Computed values

According to r²SCAN+rVV10, non-crystalline SnO₂-In₂O₃-Ga₂O₃-SiO₂ (23.3 mol% SiO₂, 19.2 mol% In₂O₃ and 17.8 mol% Ga₂O₃, balance SnO₂) (remark: a learned potential made the glass) has a mass density ρm of 5.500 g/cm^3, a Young modulus of 96.0 GPa, an average coordination number of the cations of 5.05, a mean bond length of 1.990 Å and a formation energy E_f of -2.02 eV per atom.
According to r2SCAN, amorphous Al50La20Sc15Si15 oxide (remark: a learned potential made the glass) has an energy of formation of -3.317 eV per atom.
At the r2SCAN level, amorphous As17Se83 (remark: a learned potential made the glass) shows an εs of 9.65.
According to r2SCAN, non-crystalline Ga₀.₈₇Sn₀.₁₃O₁.₅₆₅ (remark: a learned potential made the glass) has an εs of 11.4.
According to r2SCAN, non-crystalline SiO₂-GeO₂-Li₂O (30.1 mol% GeO₂ and 7.5 mol% Li₂O, balance SiO₂) (remark: a learned potential made the glass) has an εs of 5.32.
According to r2SCAN, non-crystalline Al₂O₃-CaO (47.1 mol% Al₂O₃, balance CaO) (remark: a learned potential made the glass) has an εs of 9.37.
At the r²SCAN+rVV10 level, non-crystalline Si₀.₅₈Al₀.₃₃B₀.₀₉OxNy (N/(N+O) = 0.45) (remark: a learned potential made the glass) shows a mass density ρm of 2.844 g/cm^3, a Young modulus of 164 GPa, an average coordination number of the cations of 4.03, a mean bond length of 1.730 Å and a formation energy E_f of -2.07 eV per atom.
At the r²SCAN+rVV10 level, non-crystalline Ge₁₇S₅₃Se₃₀ (remark: a learned potential made the glass) shows a mass density ρm of 3.033 g/cm^3, a Young modulus of 11.0 GPa, a mean coordination number of 2.34, a mean bond length of 2.239 Å and a formation energy E_f of -0.0820 eV per atom.
According to r²SCAN+rVV10, non-crystalline Sn₀.₇₈In₀.₁₁Mg₀.₁₁O₁.₈₃₅ (remark: a learned potential made the glass) has a mass density ρm of 6.393 g/cm^3, a Young modulus of 134 GPa, an average coordination number of the cations of 5.81, a mean bond length of 2.076 Å and a formation energy E_f of -1.85 eV per atom.
According to a learned potential, non-crystalline Al₀.₅₁Si₀.₄₉OxNy (N/(N+O) = 0.25) has a ρ_mass of 2.745 g/cm^3, a total atomic number density of 81.78 atoms/nm³ and an average coordination number of the cations of 4.143.
At the r2SCAN level, non-crystalline Si₀.₆₃Sr₀.₂₁Y₀.₀₉Zr₀.₀₇OxNy (N/(N+O) = 0.17) (remark: a learned potential made the glass) shows an εs of 9.35.
According to r2SCAN, non-crystalline HfO₂-Al₂O₃-SiO₂-ZrO₂ (12.4 mol% Al₂O₃, 9 mol% SiO₂ and 9 mol% ZrO₂, balance HfO₂) (remark: a learned potential made the glass) has an εs of 15.1.